InB$_{3}$AsPSb$_{2}$ (P1, triclinic) was studied in HSE12, where its cell volume per atom equals 18 Å³ per atom.